regular Al-O bond near the interface of Al2O3 on As-terminated In0.5Ga0.5As(001), 1.0 Å into the amorphous Al2O3 from interface 1, the upper As-terminated (001) face of In0.5Ga0.5As against Al2O3, total charge 0, reaction: Al-O + H2O → Al-OH + H-O by HSE (remark: one path at one site in one model; the bonds that change differ from those named; the reactants have a lower arrangement; not checked against measurements) → energy of the initial state relative to the neutral site alone and H2O in the gas 0.53 eV
O vacancy in the near-interface region of crystalline monoclinic HfO<sub>2</sub>(001) on amorphous SiO<sub>2</sub>, 6.0 Å into the amorphous SiO2 from interface 1, total charge 0, reaction: Si-Si + H2O → Si-OH + H-Si by RPBE (remark: one path at one site in one model; may include a change elsewhere in the stack; not checked against measurements) → energy of the initial state relative to the neutral site alone and H2O in the gas 0.35 eV, energy of the transition state relative to the neutral site alone and H2O in the gas 2.12 eV, energy of the final state relative to the neutral site alone and H2O in the gas -0.16 eV
regular Zr–O bond near the interface between amorphous SiO<sub>2</sub> and amorphous ZrO<sub>2</sub> on top of it, 2.1 Å into the amorphous ZrO2 from interface 1, total charge 0, reaction: Zr-O + H2O → Zr-OH + H-O by r²SCAN (remark: one path at one site in one model; the bonds that change differ from those named; an end point may not be fully relaxed; may include a change elsewhere in the stack; not checked against measurements) → energy of the initial state relative to the neutral site alone and H2O in the gas -0.59 eV
normal Si-O bond near the amorphous SiO<sub>2</sub>/amorphous InGaZnO<sub>4</sub> interface (model 2), 0.8 Å into the amorphous SiO2 from interface 2, total charge 0, reaction: Si-O + H2O → Si-OH + H-O by r²SCAN (remark: one path at one site in one model; an end point may not be fully relaxed; not checked against measurements) → energy of the initial state relative to the neutral site alone and H2O in the gas -0.28 eV
regular Ga–O bond near the interface between amorphous In<sub>3</sub>GaZn<sub>2</sub>O<sub>8</sub> and amorphous Al<sub>2</sub>O<sub>3</sub> on top of it, 0.4 Å into the amorphous Al2O3 from interface 1, total charge 0, reaction: Ga-O + H2O → Ga-OH + H-O by r²SCAN+rVV10 (remark: one path at one site in one model; may include a change elsewhere in the stack; not checked against measurements) → energy of the initial state relative to the neutral site alone and H2O in the gas -0.51 eV, energy of the transition state relative to the neutral site alone and H2O in the gas 0.43 eV
regular Al-O bond near the interface of Al2O3 on Al0.25Ga0.75N(0001), 1.6 Å into the amorphous Al2O3 from interface 1, the Ga face, (0001), of Al0.25Ga0.75N against Al2O3, total charge 0, reaction: among the atoms of Al-O + H2O, a step that breaks Ga-O, O-Al, O-Al, Al-O and O-H and forms Ga-O, Al-O, O-H, O-Al, Al-O, Al-O and Al-O by HSE (remark: one path at one site in one model; not checked against measurements) → energy of the initial state relative to the neutral site alone and H2O in the gas 1.55 eV, energy of the final state relative to the neutral site alone and H2O in the gas 0.94 eV
an O vacancy near the interface of amorphous SiO2 on monolayer MoS2, 2.5 Å into the amorphous SiO2 from interface 1, total charge 0, reaction: Si-Si + H2O → Si-OH + H-Si by HSE06+D3(BJ) (remark: one path at one site in one model; the reactants have a lower arrangement; not checked against measurements) → energy of the initial state relative to the neutral site alone and H2O in the gas -0.54 eV
a regular Ga-O bond near the interface of amorphous Al2O3 on amorphous InGa3Zn2O8, 0.9 Å into the amorphous InGa3Zn2O8 from interface 2, total charge 0, reaction: Ga-O + H2O → Ga-OH + H-O by HISS (remark: one path at one site in one model; the reactants have a lower arrangement; not checked against measurements) → energy of the initial state relative to the neutral site alone and H2O in the gas 0.92 eV